w-aluminum nitride, Al-site Ni (Ni_{Al}), charge -1, spin 1, about Cs symmetry, nucleus: Al with 4 N at 1.85 to 1.92 Å, 3.06 Å from the atom with the most spin by r²SCAN on HSE06 geometries -> quadrupole coupling constant CQ(²⁷Al) -4.53 MHz, ∫(ρ↑ − ρ↓) dV over the atom's Voronoi cell 0.003 electrons
α-Al2O3 [R-3c], Cr on Al's site, charge +1, spin 1, about C1 symmetry, nucleus: Al with 6 O at 1.83 to 2.02 Å, 2.83 Å from the atom with the most spin by r²SCAN on HSE06 geometries (remark: the sign means little, as η is near 1) -> quadrupole coupling constant CQ(²⁷Al) -2.19 MHz